| Compound | Space group | Functional | ΔEf(RPA) − ΔEf(DFT) [eV per atom] |
|---|---|---|---|
| C15 LaPt2 | - | derived from our DFT code (r²SCAN) and from the RPA on formation and cohesion (on PBEsol's orbitals) | 0.10 |
| NaVN2 | P4/nmm, No. 129 | derived from VASP (r²SCAN) and from the RPA on formation and cohesion (on r²SCAN's orbitals) | 0.21 |